mBEEF gives RbAgCdTe$_{2}$ in I-4m2 an average electron effective mass of 0.20 m₀.

PBEsol gives Cu$_{2}$GaAlSeS$_{3}$ in P1 an average electron effective mass of 0.15 m₀.

r2SCAN+D3(BJ)-ATM gives LaLuV$_{2}$O$_{8}$ in I-4m2 an average electron effective mass of 1.21 m₀.

optB88-vdW gives La$_{6}$MoO$_{12}$ in R-3 (remark: doubtful) an average electron effective mass of 4.73 m₀.

r²SCAN predicts that KAgHfF6 in P312 has an average electron effective mass of 0.70 m₀.

r2SCAN+D3(BJ) gives ordered Ag$_{2}$Te$_{0.5}$Se$_{0.5}$ in P4mm an average electron effective mass of 0.21 m₀.

LDA predicts that Si$_{3}$GeS$_{4}$Se$_{4}$ in P1 has an average electron effective mass of 0.80 m₀.

MGGAC predicts that ordered K$_{1.5}$Na$_{0.5}$O in P-4m2 has an average electron effective mass of 0.42 m₀.

SCAN+rVV10 gives Rb$_{2}$Li$_{2}$CaZnSe$_{4}$ in C222 an average electron effective mass of 0.32 m₀.

PBEsol gives Cs$_{3}$AgBr$_{2}$ in I4/mmm an average electron effective mass of 0.41 m₀.

LAK gives Sr$_{2}$HgP$_{2}$ in I4/mmm an average electron effective mass of 0.95 m₀.

BEEF-vdW predicts that BaIn$_{2}$Se$_{4}$ in I422 has an average electron effective mass of 0.24 m₀.

LMBJ predicts that MgCdZn$_{2}$Te$_{2}$S$_{2}$ in P2 has an average electron effective mass of 0.25 m₀.

vdW-DF2 predicts that Sr$_{2}$AsCl in R-3m has an average electron effective mass of 0.23 m₀.

HSE06 predicts that ScY$_{2}$AlN$_{4}$ in P2/m (remark: doubtful) has an average electron effective mass of 0.27 m₀.

MGGAC predicts that SrInGeH in P3m1 has an average electron effective mass of 0.28 m₀.